Relaxed structures from a DFT study of Zn on Hf's site near the interface of amorphous HfO2 on amorphous InGaZnO4

They can include metastable forms and reference structures, such as a clean host or a free molecule. Learned potentials proposed many of the starting structures, and made any amorphous part.

A periodic cell (Ga20Hf39In20O160Zn21, charge -1, net moment 1 μB), relaxed in r2SCAN:
260
Lattice="11 0 0 0 11 0 0 0 26.3517" pbc="T T T"
O 7.858 0.933 0.067
O 5.97 8.364 0.071
In 1.671 9.266 0.19
O 4.284 5.693 0.427
O 5.138 0.064 0.483
Ga 0.906 4.272 0.742
O 3.376 8.236 0.682
O 10.361 5.516 0.844
In 9.49 2.088 0.874
Zn 5.216 1.99 0.989
O 0.163 7.917 1.098
Zn 6.978 7.448 1.503
O 7.596 9.677 1.521
O 7.171 5.365 1.644
In 4.822 9.51 1.795
In 9.679 9.519 1.83
O 0.744 10.248 1.845
In 1.899 0.99 1.916
Zn 7.232 0.517 2.034
O 1.813 5.339 2.014
O 0.829 2.822 2.052
O 3.668 2.113 2.225
Ga 8.981 5.456 2.21
In 3.602 6.571 2.206
O 8.766 7.391 2.303
O 6.608 2.369 2.372
Ga 0.621 6.747 2.458
O 9.234 0.796 2.62
O 9.226 3.61 2.638
Zn 6.126 4.179 2.789
O 5.356 7.69 2.751
Zn 2.92 3.716 2.937
O 3.204 10.397 2.856
O 1.947 7.787 3.153
O 5.848 10.806 3.397
O 4.488 4.851 3.468
O 10.441 5.894 3.63
Ga 1.602 9.581 3.57
Zn 4.246 0.889 3.718
Zn 8.09 2.432 3.816
In 0.096 3.829 3.799
O 10.302 9.272 3.913
O 1.211 0.592 4.086
O 7.654 5.958 4.523
In 9.105 7.576 4.494
In 10.175 0.365 4.568
O 1.982 3.986 4.635
In 5.79 7.152 4.717
Ga 6.833 10.355 4.852
O 3.676 6.822 4.958
O 7.278 8.624 5.007
O 6.775 3.23 5.07
O 8.16 0.668 5.218
O 10.205 2.62 5.206
O 3.73 1.701 5.389
O 2.037 9.42 5.443
In 3.641 4.81 5.565
Ga 7.251 4.791 5.884
In 1.998 0.623 6.079
Zn 5.41 2.153 6.067
Ga 2.993 8.011 6.136
O 5.969 0.088 6.331
O 5.632 5.596 6.325
O 9.915 7.521 6.451
O 10.942 10.76 6.486
O 4.736 8.486 6.732
Zn 0.378 8.813 6.744
Ga 10.634 3.069 6.939
Ga 7.727 1.002 7.068
O 0.06 4.78 7.447
O 8.323 4.918 7.391
O 1.805 7.445 7.407
Ga 4.856 10.159 7.479
O 0.991 1.937 7.617
O 3.263 4.515 7.593
Ga 9.752 6.119 7.58
O 6.448 2.258 7.712
Zn 5.565 6.98 7.713
O 3.123 10.753 7.707
O 9.178 2.194 7.757
Zn 1.726 5.633 8.108
O 8.446 10.624 8.064
In 10.389 0.418 8.433
O 7.195 7.308 8.683
O 0.583 9.576 8.823
In 7.798 3.492 8.918
O 5.729 10.443 9.049
Zn 2.027 2.319 9.161
O 4.504 6.475 9.249
Ga 4.202 4.572 9.261
O 10.245 6.715 9.319
In 7.548 9.231 9.263
Ga 2.356 10.041 9.262
Zn 5.501 1.43 9.435
O 3.934 2.719 9.555
O 6.098 4.518 9.999
O 3.628 8.942 9.987
O 2.381 5.446 10.118
Ga 10.882 8.376 10.057
O 2.153 0.516 10.291
O 7.173 2 10.283
O 10.094 0.981 10.396
Ga 3.142 7.183 10.531
O 8.996 4.015 10.601
In 6.326 6.637 10.551
O 9.267 9.086 10.6
Ga 9.616 5.738 10.774
O 1.355 2.813 10.95
O 1.378 7.965 11.061
O 6.471 8.814 11.087
Ga 4.907 9.892 11.078
O 5.054 0.717 11.296
In 8.324 0.703 11.366
Zn 0.646 0.718 11.56
In 3.398 1.899 11.574
O 8.181 6.499 11.613
Zn 6.787 3.4 11.692
Ga 1.695 4.471 11.657
O 10.98 5.272 11.913
O 4.538 6.799 11.865
O 3.493 3.977 12.148
In 9.857 3.314 12.49
O 0.279 10.035 12.544
In 8.592 8.51 12.561
O 4.21 9.479 12.762
O 7.958 2.231 12.883
Ga 4.482 5.281 12.874
Ga 1.057 8.41 12.949
O 8.034 10.557 13.021
O 6.205 4.588 13.127
O 10.817 1.659 13.218
O 2.684 1.124 13.357
O 2 6.772 13.418
O 10.393 7.569 13.385
Zn 5.528 8.337 13.45
O 1.177 4.009 13.604
Zn 7.745 5.851 13.725
O 7.21 7.678 13.824
O 9.373 4.697 14.014
Zn 10.347 10.815 13.971
Hf 0.216 5.806 14.158
Zn 3.328 10.415 14.164
Hf 1.488 2.229 14.503
Hf 7.458 1.034 14.624
O 4.269 5.595 14.694
O 1.87 8.963 14.701
O 5.696 2.316 15.037
Hf 3.013 7.227 15.206
O 4.722 8.317 15.28
Hf 5.648 4.286 15.407
O 9.03 10.978 15.368
O 0.728 0.454 15.502
O 8.477 2.448 15.706
O 7.314 5.277 15.72
O 6.137 10.902 15.72
O 1.669 5.766 15.796
O 2.932 2.728 15.873
O 0.155 2.941 16.018
O 10.229 6.052 15.969
O 3.399 10.845 16.063
Hf 9.152 4.365 16.244
Hf 10.043 1.262 16.588
Hf 4.595 1.356 16.551
Hf 1.324 9.834 16.685
O 7.529 8.113 16.799
Hf 5.858 9.101 16.753
O 2.455 7.924 17.08
O 10.868 8.33 17.059
O 5.323 4.17 17.3
Hf 0.735 6.54 17.448
Hf 1.841 3.36 17.565
O 10.522 10.665 17.73
O 10.866 4.345 17.757
O 5.11 7.444 17.859
O 8.252 4.614 18.008
Hf 9.043 8.787 18.024
O 5.926 1.476 18.072
Hf 6.764 6.168 18.151
O 9.306 1.968 18.31
O 3.52 2.253 18.293
O 2.271 10.254 18.336
O 5.099 9.924 18.521
O 7.938 10.402 18.457
O 1.081 1.916 18.62
O 2.139 5.164 18.562
Hf 3.531 8.493 18.982
O 10.56 6.004 19.101
O 8.128 7.275 19.093
Hf 5.318 3.224 19.202
Hf 9.706 3.727 19.411
Hf 9.687 0.351 19.627
O 5.783 5.327 19.622
O 1.588 7.722 19.551
Hf 6.323 0.176 19.738
Hf 2.607 0.811 19.68
O 10.001 9.158 19.822
O 6.941 2.668 20.243
O 4.644 1.255 20.396
Hf 1.267 5.729 20.39
O 0.562 0.161 20.618
O 4.195 7.555 20.624
O 3.019 9.887 20.58
O 0.432 3.941 20.68
O 8.721 4.799 20.703
Zn 9.168 6.735 20.728
O 9.735 2.102 20.767
O 4.164 3.792 20.777
O 8.094 0.077 20.874
Hf 0.714 9.071 20.991
O 2.32 1.952 21.375
O 5.983 9.8 21.402
Hf 4.567 5.693 21.537
O 0.08 6.987 21.613
Hf 0.419 2.116 21.854
Hf 7.581 3.671 21.916
O 2.458 5.879 21.968
O 8.024 7.669 21.956
O 6.366 5.251 22.208
Hf 4.146 9.178 22.243
Hf 4.162 2.302 22.323
Hf 7.912 9.618 22.331
O 2.033 8.622 22.54
O 10.109 9.521 22.5
O 4.059 0.172 22.828
O 6.169 2.445 22.957
O 4.988 7.354 23.098
O 4.07 4.238 23.204
O 8.797 2.636 23.291
O 8.525 5.178 23.265
Hf 1.411 6.927 23.408
O 0.649 0.72 23.455
O 0.479 3.282 23.523
Hf 7.147 6.675 23.55
O 8.487 10.987 23.994
O 7.16 8.735 24.061
O 3.282 2.044 24.303
Hf 10.38 10.348 24.338
Hf 9.774 4.142 24.362
O 10.9 5.962 24.48
O 3.855 9.225 24.519
O 6.103 0.233 24.576
Hf 7.328 1.87 24.572
O 2.816 6.332 24.687
O 0.561 8.55 24.847
Hf 4.119 0.179 24.868
O 5.773 5.738 24.871
Hf 1.248 1.951 25.021
Hf 4.029 4.276 25.175
Hf 4.468 7.356 25.304
O 8.26 6.55 25.453
O 5.572 3.014 25.742
O 8.29 3.46 25.686
Hf 7.261 9.921 25.752
O 10.777 0.71 25.898
Hf 10.066 7.189 25.853
O 9.293 9.216 25.898
O 10.807 3.21 25.986
O 2.283 3.616 26.028
O 2.367 0.34 26.125
Zn 6.973 4.85 26.132

A periodic cell (Ga20Hf39In20O160Zn21), relaxed in r2SCAN:
260
Lattice="11 0 0 0 11 0 0 0 26.3517" pbc="T T T"
O 5.947 8.388 0.044
O 7.878 0.938 0.052
In 1.665 9.293 0.172
O 4.24 5.711 0.429
O 5.153 0.07 0.475
Ga 0.92 4.288 0.741
O 3.354 8.25 0.704
O 10.347 5.523 0.803
In 9.497 2.114 0.891
Zn 5.235 2.002 0.998
O 0.164 7.935 1.08
Zn 6.995 7.465 1.465
O 7.591 9.687 1.512
O 7.176 5.378 1.65
In 4.825 9.527 1.805
In 9.684 9.549 1.83
O 0.752 10.267 1.833
In 1.907 1.008 1.932
Zn 7.248 0.528 2.048
O 0.828 2.837 2.045
O 1.804 5.359 2.014
O 3.683 2.126 2.224
Ga 8.989 5.476 2.205
In 3.6 6.585 2.244
O 8.78 7.417 2.292
O 6.635 2.382 2.363
Ga 0.622 6.776 2.45
O 9.251 0.788 2.604
O 9.236 3.623 2.642
O 5.371 7.703 2.732
Zn 6.145 4.191 2.812
Zn 2.936 3.723 2.947
O 3.208 10.412 2.862
O 1.94 7.806 3.163
O 5.855 10.824 3.398
O 4.494 4.868 3.465
O 10.442 5.912 3.612
Ga 1.596 9.602 3.575
Zn 4.249 0.899 3.729
Zn 8.098 2.463 3.835
In 0.11 3.855 3.799
O 10.324 9.297 3.91
O 1.217 0.615 4.084
O 7.667 5.99 4.521
In 9.121 7.602 4.489
In 10.182 0.391 4.571
O 1.996 4.018 4.633
In 5.813 7.193 4.708
O 3.696 6.864 4.939
Ga 6.843 10.39 4.859
O 7.299 8.662 5.001
O 6.761 3.279 5.053
O 8.164 0.716 5.21
O 10.217 2.646 5.206
O 3.732 1.719 5.39
O 2.045 9.451 5.447
In 3.653 4.854 5.562
Ga 7.256 4.829 5.884
In 2.003 0.648 6.088
Zn 5.407 2.191 6.069
Ga 3.009 8.043 6.131
O 5.982 0.126 6.334
O 5.641 5.643 6.32
O 9.931 7.549 6.448
O 10.949 10.792 6.485
O 4.747 8.528 6.728
Zn 0.395 8.842 6.742
Ga 10.643 3.094 6.942
Ga 7.729 1.042 7.071
O 0.07 4.806 7.444
O 8.328 4.954 7.39
O 1.821 7.467 7.399
Ga 4.866 10.199 7.484
O 0.996 1.965 7.635
O 3.279 4.541 7.588
Ga 9.764 6.146 7.574
O 6.449 2.303 7.708
Zn 5.576 7.023 7.71
O 3.133 10.79 7.723
O 9.181 2.23 7.761
Zn 1.738 5.657 8.098
O 8.454 10.662 8.059
In 10.397 0.448 8.435
O 7.199 7.351 8.688
O 0.606 9.612 8.819
In 7.801 3.531 8.915
O 5.736 10.487 9.055
Zn 2.022 2.354 9.188
O 4.5 6.521 9.237
Ga 4.212 4.615 9.255
O 10.253 6.733 9.319
In 7.551 9.276 9.262
Ga 2.373 10.09 9.285
Zn 5.487 1.467 9.447
O 3.929 2.768 9.586
O 6.103 4.569 10.003
Ga 10.895 8.4 10.032
O 3.634 8.994 10.042
O 2.387 5.476 10.121
O 2.153 0.561 10.317
O 7.163 2.044 10.278
O 10.101 1.012 10.4
Ga 3.15 7.215 10.529
O 8.982 4.049 10.628
In 6.328 6.691 10.553
O 9.287 9.117 10.585
Ga 9.618 5.769 10.78
O 1.346 2.853 10.986
O 1.377 7.996 11.054
O 6.493 8.857 11.097
Ga 4.926 9.924 11.122
O 5.043 0.755 11.314
In 8.325 0.758 11.354
Zn 0.641 0.762 11.58
In 3.396 1.949 11.605
O 8.19 6.538 11.625
Zn 6.818 3.461 11.68
Ga 1.696 4.521 11.66
O 4.544 6.835 11.849
O 10.978 5.305 11.94
O 3.465 4.022 12.214
In 9.861 3.366 12.525
In 8.631 8.545 12.536
O 0.276 10.068 12.557
O 4.293 9.541 12.844
O 7.966 2.276 12.881
Ga 4.5 5.333 12.864
Ga 1.074 8.445 12.937
O 8.003 10.592 12.996
O 6.226 4.629 13.137
O 10.787 1.688 13.257
O 2.66 1.194 13.396
O 2.034 6.816 13.389
O 10.419 7.611 13.428
Zn 5.652 8.497 13.58
O 1.124 4.035 13.671
Zn 7.747 5.9 13.745
O 7.299 7.738 13.864
Zn 10.315 10.835 13.966
O 9.357 4.751 14.067
Hf 0.253 5.856 14.186
Zn 3.383 10.519 14.201
Hf 7.424 1.035 14.582
Hf 1.444 2.256 14.554
O 4.32 5.637 14.696
O 1.938 9.027 14.683
O 5.662 2.288 14.927
Hf 3.125 7.319 15.14
Hf 5.644 4.249 15.362
O 4.83 8.381 15.377
O 8.982 10.962 15.353
O 0.671 0.486 15.53
O 8.447 2.443 15.707
O 6.117 10.933 15.738
O 7.278 5.258 15.817
O 1.764 5.883 15.751
O 2.853 2.738 15.943
O 10.339 5.966 16.056
O 3.336 10.963 16.107
O 0.092 2.971 16.169
Hf 9.165 4.345 16.245
Hf 9.97 1.241 16.594
Hf 4.653 1.421 16.587
Hf 1.389 9.882 16.632
O 7.624 7.893 16.758
Hf 6.056 9.139 16.877
O 10.969 8.32 16.98
O 2.588 7.946 17.053
O 5.196 3.798 17.183
Hf 0.937 6.608 17.413
Hf 1.842 3.231 17.668
O 10.402 10.593 17.696
O 5.257 7.517 17.948
Hf 9.105 8.719 17.928
O 10.759 4.344 18.008
O 8.219 4.519 18.026
O 6.015 1.439 18.119
Hf 6.915 6.198 18.078
O 7.6 10.049 18.209
O 9.226 1.817 18.357
O 3.512 2.15 18.365
O 2.183 10.152 18.386
O 4.941 9.97 18.498
O 1.042 1.736 18.646
O 2.152 5.068 18.553
O 10.607 5.609 18.79
Hf 3.565 8.447 18.965
O 8.345 7.178 19.075
Hf 5.465 3.203 19.205
O 5.812 5.278 19.439
O 1.548 7.578 19.447
Hf 9.402 3.558 19.543
Hf 9.865 0.284 19.642
Hf 6.293 0.015 19.678
Hf 2.646 0.717 19.686
O 10.044 9.132 19.751
O 7.263 2.949 20.183
O 4.823 1.276 20.442
Hf 1.235 5.612 20.384
O 0.387 3.85 20.637
O 4.168 7.489 20.628
O 3.059 9.817 20.577
O 0.664 0.08 20.659
O 8.121 10.942 20.657
O 9.786 1.949 20.841
O 4.285 3.768 20.772
Zn 9.149 6.769 20.836
O 8.885 4.851 20.917
Hf 0.736 8.991 20.951
O 2.387 1.939 21.327
O 5.983 9.755 21.395
Hf 4.526 5.667 21.533
O 0.062 6.936 21.512
Hf 0.49 2.106 21.861
Hf 7.545 3.824 22.04
O 2.408 5.789 21.951
O 8.019 7.707 22.012
O 6.369 5.429 22.134
Hf 4.208 2.28 22.316
Hf 4.14 9.165 22.278
Hf 7.928 9.661 22.31
O 10.129 9.523 22.445
O 2.028 8.554 22.505
O 4.077 0.155 22.825
O 6.199 2.485 22.936
O 4.099 4.245 23.194
O 4.955 7.391 23.157
O 8.797 2.692 23.308
Hf 1.391 6.89 23.411
O 0.705 0.714 23.453
O 0.5 3.287 23.514
O 8.376 5.191 23.468
Hf 7.072 6.777 23.615
O 8.512 0.032 23.927
O 7.141 8.819 24.044
O 3.308 2.048 24.29
Hf 10.391 10.365 24.312
Hf 9.79 4.133 24.387
O 10.825 5.994 24.432
O 3.787 9.242 24.548
O 6.11 0.27 24.568
Hf 7.34 1.893 24.593
O 2.779 6.32 24.671
O 0.557 8.553 24.822
Hf 4.124 0.189 24.883
O 5.744 5.742 24.89
Hf 1.268 1.953 25.029
Hf 4.05 4.271 25.175
Hf 4.412 7.364 25.359
O 8.186 6.686 25.542
O 5.588 3.008 25.729
O 8.312 3.466 25.733
Hf 7.255 9.95 25.76
O 10.783 0.718 25.867
Hf 10.041 7.225 25.854
O 9.299 9.265 25.876
O 10.825 3.215 25.978
O 2.295 3.622 26.023
O 2.378 0.373 26.135
Zn 7.015 4.896 26.126

A periodic cell (Ga20Hf39In20O160Zn21, charge -1, net moment 1 μB), relaxed in r2SCAN:
260
Lattice="11 0 0 0 11 0 0 0 26.3517" pbc="T T T"
O 7.894 0.937 0.069
O 6.068 8.344 0.099
In 1.744 9.241 0.229
O 4.451 5.635 0.412
O 5.156 0.071 0.483
O 3.47 8.207 0.64
Ga 0.898 4.277 0.723
O 10.364 5.507 0.811
In 9.516 2.099 0.883
Zn 5.217 1.996 0.993
O 0.232 7.874 1.098
O 7.662 9.697 1.509
Zn 6.998 7.471 1.596
O 7.203 5.393 1.661
In 4.846 9.517 1.79
In 9.722 9.477 1.83
O 0.763 10.229 1.849
In 1.899 0.991 1.894
Zn 7.255 0.526 2.022
O 0.817 2.82 2.026
O 1.862 5.343 1.968
In 3.678 6.549 2.138
O 3.663 2.122 2.21
Ga 9.022 5.463 2.193
O 6.625 2.385 2.348
O 8.807 7.398 2.308
Ga 0.699 6.747 2.491
O 9.243 3.627 2.643
O 9.243 0.836 2.651
O 5.372 7.709 2.779
O 3.221 10.41 2.831
Zn 2.949 3.736 2.923
Zn 6.186 4.187 2.86
O 2.031 7.802 3.128
O 5.868 10.816 3.386
O 4.514 4.866 3.467
O 10.487 5.895 3.619
Ga 1.642 9.585 3.577
Zn 4.257 0.9 3.703
Zn 8.124 2.409 3.808
In 0.109 3.813 3.797
O 10.327 9.259 3.917
O 1.229 0.588 4.081
O 7.662 5.968 4.536
In 9.122 7.571 4.505
In 10.191 0.352 4.573
O 1.998 3.996 4.609
In 5.789 7.16 4.752
Ga 6.845 10.361 4.849
O 6.785 3.245 5.029
O 3.684 6.814 4.991
O 7.291 8.629 4.994
O 8.173 0.664 5.228
O 10.222 2.612 5.21
O 3.744 1.712 5.376
O 2.068 9.422 5.442
In 3.646 4.805 5.575
Ga 7.265 4.787 5.889
In 2.015 0.626 6.079
Zn 5.429 2.155 6.054
Ga 3.007 8.011 6.157
O 5.971 0.088 6.325
O 5.644 5.581 6.339
O 9.926 7.512 6.458
O 10.961 10.747 6.486
O 4.758 8.479 6.744
Zn 0.387 8.805 6.763
Ga 10.642 3.063 6.946
Ga 7.735 0.995 7.077
O 0.07 4.776 7.446
O 8.335 4.908 7.395
O 1.81 7.448 7.419
Ga 4.868 10.158 7.483
O 1.005 1.932 7.611
O 3.264 4.52 7.604
Ga 9.76 6.112 7.591
O 6.462 2.266 7.697
Zn 5.569 6.962 7.734
O 3.132 10.746 7.703
O 9.188 2.185 7.76
Zn 1.727 5.635 8.126
O 8.451 10.607 8.057
In 10.394 0.404 8.429
O 7.201 7.297 8.694
O 0.584 9.561 8.831
In 7.806 3.486 8.928
O 5.736 10.452 9.053
Zn 2.024 2.31 9.169
Ga 4.192 4.567 9.285
O 4.511 6.464 9.273
O 10.262 6.707 9.324
In 7.551 9.224 9.273
Ga 2.358 10.034 9.258
Zn 5.501 1.437 9.446
O 3.934 2.714 9.561
O 6.101 4.507 10.03
O 3.632 8.931 9.969
O 2.381 5.446 10.133
Ga 10.887 8.372 10.081
O 2.149 0.506 10.288
O 7.179 1.994 10.279
O 10.104 0.96 10.386
O 9.011 4.008 10.6
In 6.329 6.63 10.571
Ga 3.14 7.184 10.551
O 9.264 9.07 10.606
Ga 9.619 5.735 10.778
O 1.363 2.811 10.951
O 1.381 7.957 11.087
O 6.458 8.809 11.084
Ga 4.901 9.899 11.07
O 5.051 0.724 11.303
In 8.34 0.713 11.371
Zn 0.646 0.678 11.566
In 3.385 1.892 11.589
O 8.185 6.49 11.612
Zn 6.77 3.411 11.703
Ga 1.688 4.464 11.675
O 10.972 5.269 11.929
O 4.531 6.79 11.891
O 3.494 3.975 12.159
In 9.847 3.321 12.505
In 8.572 8.501 12.569
O 0.251 10.007 12.558
O 4.168 9.473 12.728
O 7.925 2.242 12.884
Ga 4.466 5.276 12.913
Ga 1.038 8.391 12.98
O 8.052 10.559 13.016
O 10.774 1.626 13.174
O 6.204 4.602 13.172
O 2.635 1.086 13.343
O 10.371 7.548 13.398
Zn 5.462 8.284 13.406
O 1.981 6.748 13.461
O 1.151 3.987 13.603
Zn 7.759 5.858 13.775
O 7.161 7.653 13.788
O 9.35 4.681 14.044
Zn 10.276 10.798 13.961
Hf 0.201 5.793 14.185
Zn 3.295 10.379 14.154
Hf 1.424 2.19 14.495
Hf 7.401 1.064 14.623
O 4.244 5.576 14.736
O 1.839 8.936 14.728
O 5.629 2.357 15.036
O 4.667 8.312 15.227
Hf 2.972 7.207 15.269
O 8.961 0.001 15.369
Hf 5.67 4.313 15.419
O 0.666 0.415 15.5
O 8.368 2.462 15.75
O 6.039 10.953 15.662
O 7.314 5.329 15.822
O 2.853 2.705 15.87
O 0.034 2.887 15.9
O 1.619 5.74 15.853
O 10.17 6.08 15.97
O 3.355 10.82 16.055
Hf 9.191 4.334 16.285
Hf 4.521 1.365 16.523
Hf 9.981 1.26 16.581
O 7.6 8.521 16.598
Hf 5.8 9.146 16.686
Hf 1.309 9.832 16.705
O 2.438 7.942 17.129
O 10.842 8.346 17.084
O 5.323 4.228 17.327
Hf 1.787 3.434 17.542
Hf 0.606 6.501 17.51
O 10.889 4.373 17.675
O 5.164 7.425 17.775
O 10.514 10.704 17.763
O 5.856 1.48 18.034
Hf 9.024 8.921 17.962
O 8.3 4.616 18.08
Hf 6.69 6.091 18.119
O 9.381 2.063 18.329
O 3.479 2.299 18.283
O 2.254 10.334 18.344
O 5.133 9.921 18.516
O 7.989 10.579 18.535
O 2.095 5.213 18.593
O 1.048 2.061 18.713
O 8.046 7.358 18.868
Hf 3.537 8.545 18.992
Hf 5.255 3.196 19.183
O 10.547 6.14 19.293
Hf 9.866 3.843 19.366
O 1.618 7.81 19.624
Hf 9.672 0.438 19.665
Hf 2.575 0.869 19.698
O 5.797 5.296 19.655
Hf 6.347 0.238 19.754
O 9.982 9.187 19.856
O 6.883 2.517 20.201
O 4.593 1.268 20.378
Hf 1.282 5.843 20.439
Zn 9.161 6.917 20.491
O 8.56 4.873 20.58
O 4.253 7.574 20.585
O 3.053 9.933 20.573
O 0.527 0.236 20.652
O 9.645 2.27 20.829
O 4.169 3.787 20.786
O 0.431 4.042 20.767
O 8.13 0.148 20.968
Hf 0.716 9.106 21.038
O 2.3 1.994 21.423
O 6.03 9.839 21.396
Hf 4.652 5.682 21.538
Hf 7.657 3.447 21.839
O 0.222 7.091 21.767
O 8.056 7.693 21.838
Hf 0.397 2.204 21.883
O 2.568 5.92 21.973
O 6.456 5.086 22.225
Hf 4.203 9.188 22.205
Hf 4.163 2.302 22.321
Hf 7.949 9.628 22.342
O 10.127 9.526 22.537
O 2.124 8.71 22.576
O 4.08 0.184 22.822
O 8.844 5.138 22.8
O 6.206 2.386 22.918
O 5.099 7.306 23.013
O 4.133 4.232 23.202
O 8.781 2.648 23.398
Hf 7.303 6.57 23.39
Hf 1.554 6.977 23.414
O 0.628 0.749 23.457
O 0.452 3.315 23.558
O 8.511 10.937 24.041
O 7.235 8.629 24.061
O 3.289 2.05 24.312
Hf 9.726 4.283 24.407
Hf 10.416 10.347 24.36
O 0.139 5.93 24.537
O 4.009 9.2 24.472
O 6.136 0.215 24.581
Hf 7.308 1.905 24.629
O 2.992 6.297 24.696
O 5.951 5.785 24.834
Hf 4.146 0.169 24.852
O 0.641 8.554 24.869
Hf 1.233 1.966 25.006
O 8.585 6.222 25.068
Hf 3.994 4.301 25.157
Hf 4.653 7.354 25.227
O 5.582 3.02 25.729
O 8.262 3.512 25.713
Hf 7.318 9.899 25.728
Hf 10.198 7.169 25.803
O 10.805 0.703 25.93
O 9.323 9.12 25.883
O 10.789 3.217 25.963
O 2.279 3.625 26.018
O 2.393 0.301 26.108
Zn 6.829 4.759 26.221
